[DFT (PBEsol)] Ti2Co4GaAl (space group P4/mmm), Hg substituting for Al, 1 in 4: average DOS within approximately ±0.4 eV of the Fermi level = 0.599 states/eV per atom, near-EF spin polarization = 35.39 %, total magnetic moment per cell = 6.82 Bohr magnetons, maximum atom-resolved spin moment = 0.536 Bohr magnetons
[HSE06 hybrid DFT] Zr6PdSn2 (space group P31m), neutral Sn interstitial, 27-atom cell: average DOS within approximately ±0.4 eV of the Fermi level = 0.588 states/eV per atom
[optB88-vdW] Bi1 Ca1 Pd3 (space group Imma, No. 74), neutral palladium antisite on the bismuth site (Pd_Bi), 30-atom host supercell: average DOS within approximately ±0.4 eV of the Fermi level = 0.532 states/eV per atom
[r²SCAN+D3(BJ)-ATM] Ga3 Sr2 Zn6 (space group P-62m, No. 189): average DOS within approximately ±0.4 eV of the Fermi level = 0.383 states/eV per atom
[r2SCAN meta-GGA] Co8 Lu1 Ti7 (space group Cmmm, No. 65), intermediate pair configuration: average DOS within approximately ±0.4 eV of the Fermi level = 0.562 states/eV per atom, near-EF spin polarization = 58.36 %, total magnetic moment per cell = 13.1 Bohr magnetons, maximum atom-resolved spin moment = 1.430 Bohr magnetons, pairwise interaction energy ΔE_int (positive = repulsive) = -0.066 eV
[r2SCAN meta-GGA] Co1 V11 (space group Immm, No. 71): average DOS within approximately ±0.4 eV of the Fermi level = 1.233 states/eV per atom
[DFT (PBEsol)] Au1 Ir1 Nb1 V5 (space group Pmm2, No. 25): average DOS within approximately ±0.4 eV of the Fermi level = 1.083 states/eV per atom, Voigt–Reuss–Hill shear modulus = 101.4 GPa, Hill-averaged Young's modulus = 265.0 GPa, Γ-point frequency of the computational cell's topmost phonon branch = 330.4 cm-1, V6IrAu–Nb6IrAu mixing energy (Pm-3 endmembers as reference) = 32.53 meV per atom, Poisson's ratio (Hill) = 0.307
[HSE06 hybrid DFT] molybdenum diphosphide (space group Cmc2_1, No. 36), platinum at the molybdenum position (Pt_Mo), substituted fraction x = 1/12: average DOS within approximately ±0.4 eV of the Fermi level = 0.153 states/eV per atom
[DFT (PBEsol)] La4Pt3AuGe8 (space group Cm) (remark: doubtful): average DOS within approximately ±0.4 eV of the Fermi level = 0.364 states/eV per atom
[DFT-LDA] B3 Ru2 (space group P6_3/mmc, No. 194): average DOS within approximately ±0.4 eV of the Fermi level = 0.214 states/eV per atom
[r²SCAN+SOC] Ga2 Pd1 Ru1 (space group Fm-3m, No. 225): average DOS within approximately ±0.4 eV of the Fermi level = 0.419 states/eV per atom
[DFT-LDA] Co1 Hf3 (space group Pm-3n, No. 223): average DOS within approximately ±0.4 eV of the Fermi level = 1.335 states/eV per atom
[DFT (PBEsol)] orthorhombic iron tetraboride, phosphorus at the boron position (P_B) (6-fold site), 12.5% P substitution: average DOS within approximately ±0.4 eV of the Fermi level = 0.383 states/eV per atom, near-EF spin polarization = 1.03 %, total magnetic moment per cell = 0.449 Bohr magnetons, maximum atom-resolved spin moment = 0.553 Bohr magnetons
[r2SCAN meta-GGA] RuCo3Cu2 (space group Amm2): average DOS within approximately ±0.4 eV of the Fermi level = 0.849 states/eV per atom, near-EF spin polarization = -41.45 %, maximum atom-resolved spin moment = 1.970 Bohr magnetons
[r²SCAN+SOC] W2Rh9Ga (space group P4/mmm): average DOS within approximately ±0.4 eV of the Fermi level = 0.645 states/eV per atom
[DFT (PBEsol)] PbSi3C2Ge2 (space group Fmm2): average DOS within approximately ±0.4 eV of the Fermi level = 0.279 states/eV per atom